First-principles data

Calculations on wurtzite Al0.75Sc0.25N with Si on 6.25% of the cation sites and compensating vacancies on 2.08% of the cation sites ((0001) film at -3% biaxial strain, one quasi-random Al32Sc12Si3N48 cell) with r2SCAN (remark: the same calculation in r2SCAN+rVV10 missed its lab check) yield a high-frequency dielectric constant perpendicular to the c axis of 4.76 and an ε∞ parallel to c of 4.99.

With PBE0-D3(BJ)//ωB97X-D3(BJ), we obtain for the gas-phase dissociative electron attachment e⁻ + Ti(OMe)3(SMe) → Ti(OMe)2(SMe) + OCH3⁻ (remark: not checked against measurements) a thermochemical threshold at 0 K of 2.53 eV.

With RPBE//rev-vdW-DF2, we obtain for the reaction Ta(N(CH3)2)5(g) + Si2H6(g) → TaSi2(s) + 5 CH3NCH2(g) + 11/2 H2(g) (remark: this method missed its lab check, putting depositions too far uphill) an E_elec(products) − E_elec(reactants) of 3.69 eV, a ΔrG at 200 °C, pi = 1 bar for every gas of -2.95 eV, a ΔrG at 300 °C, pi = 1 bar for every gas of -4.12 eV and a ΔrG at 400 °C, pi = 1 bar for every gas of -5.31 eV.

Calculations on antiparallel bilayer HfSe2 halfway between the AbC AcB and AbC BaC stackings (-4% in-plane biaxial strain, sites labeled bottom to top, uppercase for anions and lowercase for cations) with optB86b-vdW (remark: not checked against measurements; rough, as the gap is nearly or fully closed; sensitive to the choice of valence shells) yield a ΔE vs. AbC AcB stacking of 11.91 meV per unit cell and a vertical separation between the closest atomic planes of neighboring layers of 3.179 Å.

With LAK on r²SCAN geometries, we obtain for β-phase Ga2O3 (C2/m) doped on Ga sites to Sb/(Sb + Ga) = 2.5 at.% (9.5×10²⁰ Sb atoms/cm³) (uncharged dopants in a regular array, each next to 6 oxygen atoms, r2SCAN lattice as before doping, mirror-only site symmetry, SOC ignored) (remark: not checked against measurements; one dopant per cell can't show mixed charge states) a number of free carriers each dopant contributes to the host bands of 0.00.

Calculations on Hf(HCl)(NH) adsorbed on Hf/N-terminated HfN(100) with rev-vdW-DF2 (remark: the program warned about an electronic state; some starts fell apart, so it may be short-lived) yield a N–H bond length in the adsorbate of 1.02 Å.

With r2SCAN, we obtain for an O atom (bonded to 1 In, 1 Ga and 1 Zn; 1.74 Å from the defect) at interstitial H (charge -1; as a hydroxyl; nearest metals Zn at 2.5 Å, Ga at 2.5 Å, In at 2.8 Å, Zn at 2.8 Å and In at 3.0 Å) in amorphous indium gallium zinc oxide with an atomic ratio of In:Ga:Zn = 2:2:1 (remark: such values missed their lab check; a learned potential made the glass; metals trap two of the electrons, and in HSE06 such forms are almost never as stable as charge +1) a ¹⁷O quadrupole coupling constant (C_Q) of -3.06 MHz and an asymmetry parameter of the nuclear quadrupole interaction of 0.70.

With ωB97M-V/SMD//B3LYP-D4, we obtain for Ge(OH)2F–OGe(OH)3 + H3O⁺(aq) (Ge–O acid hydrolysis, GeO2 cluster model) (1 M etchant, 3 more waters treated explicitly, associative channel) (remark: this method missed its lab check; probably too high, as the hydronium must stay beside the bond) a Gibbs free energy barrier at 25 °C (largest rise from the reactants or any preceding minimum) of 49.0 kJ/mol, a log10 of the Eyring rate constant per bond (s⁻¹) at 25 °C and 1 M etchant of 4.2 and a log10 of the dilute-limit bimolecular TST rate constant per bond in M⁻¹ s⁻¹ at 25 °C of 4.2.

Calculations on the intermediate in the aqueous cleavage of the Si-O bond of Si(OH)2F-OSiH3 (a cluster model of SiO2) by HF2⁻ with NH4⁺ (3 further explicit waters, etchant at 1 mol/L, its parts already together, associative path; at this point: adduct) with ωB97M-V/SMD//B3LYP-D4 yield a Si–O(leaving group) Wiberg bond index of 0.68, an IAO partial charge of the central Si of 1.95 e and a leaving-oxygen IAO charge of -1.02 e.

Calculations on the reaction O-H* + Mo(PhEt)2 → O-Mo(PhEt)(PhEt·H)* (Mo(PhEt)2 = bis(ethylbenzene)molybdenum) on amorphous TiO2 with 4.1 OH per nm² (1.46 nm² cell) with HSE06-D3(BJ)//r²SCAN+rVV10 (remark: not checked against measurements; a structure isn't fully relaxed; one patch of a glass that a learned potential made) yield an adsorbed-product state energy with respect to the isolated reactants of -1.45 eV.

Calculations on pyrrole adsorbed on Ir(111), with a quarter layer of O in fcc hollows (2×2) (coverage 0.98 per nm², intact) with r²SCAN+rVV10 (remark: a bond of the surface opens) yield a substrate deformation energy E_def,sub of 2.59 eV, an adsorbate deformation energy of 4.34 eV, an adsorbate-slab interaction energy, excluding deformation energies of -9.16 eV and an adsorption energy contribution from nonlocal vdW correlation of -0.65 eV.

Calculations on the etch step (*Si)2(*SiCl)SiCl + HCl(g) → (*Si)2SiCl2 + *SiHCl (HCl breaking the Si-Si dimer bond; doped with P; P in place of a subsurface Si, two bonds from the site) on Cl-terminated Si(100)-(2×1) (one Cl per dimer atom) (supercell cross-section 1.18 nm²) with r²SCAN+rVV10 (remark: this method missed its lab check on barriers; a state is metallic, and so sensitive to the k-mesh; for very heavy doping, and the dopant's effect is uncertain by about 0.1 eV) yield a reaction barrier measured from the adsorbed initial state of 1.67 eV, a saddle-point energy relative to the separated-reactant asymptote of 1.51 eV, a ΔE‡_rev of 1.54 eV and an overall reaction barrier, taken as the greatest climb from any state to one after it of 1.67 eV.